Q: What does r²SCAN give for tetragonal Ga4CoY2Ge2 in I4/mmm, tetragonal?
A: The shear modulus is 58.4 GPa, the Young's modulus is 145 GPa, the Poisson ratio is 0.24, the density is 6.62 g/cm³, the hydrostatic bulk modulus is 92.4 GPa and the universal anisotropy index is 0.09.

Q: What does r²SCAN give for tetragonal HfLa2N2Te2 in I4/mmm, tetragonal?
A: The shear modulus is 47.3 GPa, the Young's modulus is 112 GPa, the Poisson ratio is 0.19, the density is 7.66 g/cm³, the hydrostatic bulk modulus is 35.2 GPa and the universal anisotropy index is 4.0.

Q: What does r²SCAN give for Fe4Rh in I4/m?
A: The shear modulus is 77.2 GPa, the Young's modulus is 204 GPa, the Poisson ratio is 0.32, the density is 8.75 g/cm³, the hydrostatic bulk modulus is 192 GPa and the universal anisotropy index is 0.60.

Task: estimate the r²SCAN result for HoIn in Pm-3m.
Answer: shear modulus 23.2 GPa, Young's modulus 62.0 GPa, Poisson ratio 0.34, density 9.02 g/cm³, hydrostatic bulk modulus 63.8 GPa and universal anisotropy index 7.8

Q: What does r²SCAN give for trigonal NiRaIO6 in P312, trigonal?
A: The shear modulus is 40.2 GPa, the Young's modulus is 106 GPa, the Poisson ratio is 0.31, the density is 6.17 g/cm³, the hydrostatic bulk modulus is 92.5 GPa and the universal anisotropy index is 1.0.

Q: What does r²SCAN give for Cu2Au5Zn in I4/mmm?
A: The shear modulus is 24.1 GPa, the Young's modulus is 68.5 GPa, the Poisson ratio is 0.42, the density is 15.6 g/cm³, the hydrostatic bulk modulus is 151 GPa and the universal anisotropy index is 1.8.

Task: estimate the r2SCAN+U result for tetragonal MnSr2BaO5 in I4/mcm, tetragonal.
Answer: shear modulus 52.4 GPa, Young's modulus 132 GPa, Poisson ratio 0.26, density 5.36 g/cm³, hydrostatic bulk modulus 89.3 GPa and universal anisotropy index 0.06

Q: What does r2SCAN+U give for triclinic WSrF6 in P-1, triclinic?
A: The shear modulus is 17.0 GPa, the Young's modulus is 43.0 GPa, the Poisson ratio is 0.27, the density is 5.15 g/cm³, the hydrostatic bulk modulus is 20.6 GPa and the universal anisotropy index is 14.

Q: What does r²SCAN give for orthorhombic Al5PtNiSr in Imm2, orthorhombic?
A: The shear modulus is 55.6 GPa, the Young's modulus is 137 GPa, the Poisson ratio is 0.23, the density is 5.43 g/cm³, the hydrostatic bulk modulus is 84.4 GPa and the universal anisotropy index is 0.20.

Q: What does r²SCAN give for orthorhombic Nb5Sr5O17 in Pnnm, orthorhombic?
A: The shear modulus is 66.1 GPa, the Young's modulus is 167 GPa, the Poisson ratio is 0.26, the density is 5.26 g/cm³, the hydrostatic bulk modulus is 107 GPa and the universal anisotropy index is 0.88.

Q: What does r²SCAN give for triclinic Ti5MnSe10 in P-1, triclinic?
A: The shear modulus is 31.4 GPa, the Young's modulus is 76.0 GPa, the Poisson ratio is 0.21, the density is 5.16 g/cm³, the hydrostatic bulk modulus is 40.4 GPa and the universal anisotropy index is 0.99.

Task: estimate the r²SCAN result for tetragonal Rh4NbLa2As3 in P-4m2, tetragonal.
Answer: shear modulus 58.5 GPa, Young's modulus 155 GPa, Poisson ratio 0.33, density 8.90 g/cm³, hydrostatic bulk modulus 148 GPa and universal anisotropy index 0.13